DFT results

Task: estimate the DFT (r2SCAN) result for the (110) facet of gamma-Ni (top layer a half-occupied layer of Ni, then Ni).
Answer: tensile surface stress averaged over directions 2.1 N/m

Q: What does DFT (r2SCAN) give for the (01-1) facet of LaAg(SeO4)2 (P-1, triclinic) (top layer O, then a half-occupied layer of O, LaSe and O)?
A: The tensile surface stress averaged over directions is 0.9 N/m.

Task: estimate the DFT (r2SCAN) result for the (100) facet of MnFeGa (Pnma, orthorhombic) (top layer Mn, then Fe).
Answer: tensile surface stress averaged over directions 0.0 N/m

Q: What does r²SCAN+rVV10 give for the (01-12) surface of Bi3Te4 (R-3m) (ending in Te over Te and Bi)?
A: The tensile surface stress averaged over directions is 0.4 N/m.

Q: What does r²SCAN+rVV10 give for the (110) facet of BaAs3 (C2/m, monoclinic) (top layer As, then Ba)?
A: The tensile surface stress averaged over directions is 0.8 N/m.

Q: What does DFT (r2SCAN) give for the (010) facet of Nd3Ni2Sn7 (Cmmm, orthorhombic) (top layer a half-occupied layer of NdSn, then 2 Sn)?
A: The tensile surface stress averaged over directions is 1.4 N/m.

Q: What does r²SCAN+U give for the (010) facet of Fe10O11 (P-1, triclinic) (top layer O, then Fe and O)?
A: The tensile surface stress averaged over directions is 1.0 N/m.

Q: What does DFT (r2SCAN) give for the (10-12) facet of EuZnSi (P63/mmc, hexagonal) (top layer ZnSi, then 2 Eu)?
A: The tensile surface stress averaged over directions is 0.3 N/m.

Task: estimate the r²SCAN+rVV10 result for the (110) facet of SrCaAuBi (F-43m, cubic) (top layer SrCaAuBi, then SrCaAuBi).
Answer: tensile surface stress averaged over directions 1.0 N/m

Task: estimate the DFT (r2SCAN) result for the (010) facet of Ta3W (Cmcm, orthorhombic) (top layer Ta3W, then Ta3W).
Answer: tensile surface stress averaged over directions 3.0 N/m

Q: What does r²SCAN+rVV10 give for the (001) facet of C12H8FeN10 (C2/m, monoclinic) (top layer H, then N)?
A: The tensile surface stress averaged over directions is 0.1 N/m.

Q: What does DFT (r2SCAN) give for the (110) facet of Heusler Cu2ZrAl (Fm-3m, cubic) (top layer Cu2ZrAl, then Cu2ZrAl)?
A: The tensile surface stress averaged over directions is 2.4 N/m.

Q: What does DFT (r2SCAN) give for the (001) surface of Sc2CoAl4Ge2 (I4/mmm) (ending in Sc over Ge)?
A: The tensile surface stress averaged over directions is 0.5 N/m.

Task: estimate the DFT (r2SCAN) result for the (10-11) facet of TiP-type ZrP (top layer a half-occupied layer of P, then P and Zr).
Answer: tensile surface stress averaged over directions 0.7 N/m

Task: estimate the DFT (r2SCAN) result for the (001) facet of La2Ti2O7 (P21, monoclinic) (top layer O, then O, La, O, O and La).
Answer: tensile surface stress averaged over directions 0.2 N/m

Q: What does DFT (r2SCAN) give for the (10-1) facet of Sr2PtGe (P21/m, monoclinic) (top layer Sr, then Sr and PtGe)?
A: The tensile surface stress averaged over directions is 1.2 N/m.